Q: What does PBEsol give for AlTlCl2F4 [C2/m, monoclinic] (on the lattice of TlGaCl2F4)?
A: The frequency of the lowest Γ-point optical mode (negative values denote imaginary frequencies) is 70.56 1/cm, the average high-frequency dielectric constant is 3.162 and the polarization-averaged long-wavelength refractive index is 1.778.

Q: What does r2SCAN+rVV10 give for In3Al3Ru4Mn2 [I4/mmm, tetragonal] (on the lattice of Mn2Fe4Al3In3)?
A: The electronic density of states near the Fermi level (within about 0.4 eV) is 0.806 states/eV per atom, the DOS spin polarization near EF is -34.78 % and the highest spin magnetic moment among all atomic sites is 3.624 μB.

Q: What does BEEF-vdW give for CoZr2 [I4/mcm, tetragonal]?
A: The electronic density of states near the Fermi level (within about 0.2 eV) is 1.299 states/eV per atom.

Task: estimate the r²SCAN result for GaAlLaCaSi2 [C2/m, monoclinic].
Answer: mean atomic volume 22.4 Å3/atom